Calculated properties

| Crystal | Space group | System | Functional | Remark | Result | observed |
|---|---|---|---|---|---|---|
| hexagonal Fe8ScLuB2 | P6/mmm | - | r²SCAN | the magnetic order is undecided | maximum local moment m_max 2.70 μ_B; spontaneous magnetization 0.00 T; absolute DOS spin polarization at EF 0.00 %; energy by which FM order is favored over the best competing order -6 meV per magnetic atom | - |
| WNi3P4 | C2/m | - | r2SCAN+rVV10 | - | average volume per atom 12.7 Å³/atom | - |
| InAl2TiO6 | P1 | - | r2SCAN+U | - | E_form -2.90 eV/atom | - |
| orthorhombic Pd6NiSe4 | P21212 | - | r²SCAN | - | shear modulus G 27 GPa; elastic modulus (E) 75 GPa | - |
| Mn9RuSn2 | P-3m1 | - | r²SCAN | - | shear modulus G 45 GPa; elastic modulus (E) 114 GPa | - |
| cubic Pb3AgSe3Br | Pm-3m | - | r2SCAN+rVV10 | - | average volume per atom 27.9 Å³/atom | - |
| β-FeB | Pnma | - | r2SCAN with spin-orbit coupling in second variation | - | orbital moment mL of the most magnetic atom calculated with r²SCAN 0.028 μ_B | - |
| tetragonal BiAuW5 | P-4m2 | - | r²SCAN | - | crystal density 16.85 g/cm³; energy above the lowest-energy combination of other phases 71 meV/atom; cohesive energy 6.44 eV/atom; N(EF) 0.44 per eV per atom | - |
| Ba2NiAs2 | C2/m | - | r²SCAN | - | average volume per atom 27.2 Å³/atom | - |
| Ta10Si3 | Fmmm | no spin | r2SCAN+rVV10 | - | crystal density 14.49 g/cm³; cohesive energy 7.89 eV/atom; N(EF) 0.568 per eV per atom | - |
| Sc3B4C | R-3m | - | r²SCAN | - | average volume per atom 10.8 Å³/atom | - |
| rhombohedral BaK7Cs3Sb4 | R3m | - | r²SCAN | - | crystal density 3.41 g/cm³; energy above the lowest-energy combination of other phases 8 meV/atom; cohesive energy 2.00 eV/atom | - |
| triclinic ReMo5SrK9O24 | P1 | - | HSE06 | - | E_form -2.13 eV/atom | - |
| hexagonal FeW2B6 | P63/mmc | - | r²SCAN | - | average volume per atom 9.0 Å³/atom | - |
| triclinic WSc2MgTe6 | P1 | - | r2SCAN+rVV10 | - | average volume per atom 28.8 Å³/atom | - |
| monoclinic MnMoSb2 | P21/m | - | the RPA on formation and cohesion (on r2SCAN's orbitals) | - | RPA cohesive energy 3.65 eV/atom | - |
| tetragonal WTa3(103) slab | P4/mmm | - | r²SCAN | - | E_vac − EF 4.49 eV | - |
| monoclinic WNi4Ta3Te4 | P2/m | - | r2SCAN+rVV10 | - | average volume per atom 19.3 Å³/atom | - |
| Cu2WO6 | Pbcn | - | r²SCAN | - | net magnetic moment μ 0.00 μ_B/atom | - |
| monoclinic Ag2NiZr | P21/m | - | r²SCAN | - | E_form -0.20 eV/atom | - |
| monoclinic Pd2CoTe2 | C2 | - | r²SCAN | - | crystal density 8.43 g/cm³; energy above the lowest-energy combination of other phases 99 meV/atom; cohesive energy 3.70 eV/atom; N(EF) 0.43 per eV per atom | - |
| Ga2MoO6 | P-31m | - | r²SCAN | - | net magnetic moment μ 0.00 μ_B/atom | - |
| NiAs-type manganese(II) telluride | - | - | r2SCAN+rVV10 | - | E_form -0.55 eV/atom | formation enthalpy = -109.2 kJ/mol, or -0.5659 eV/atom (hexagonal, 298 K) |
| triclinic Tc2Mo2SrO8 | P1 | ISPIN = 1 | r²SCAN | - | E_form -2.08 eV/atom | - |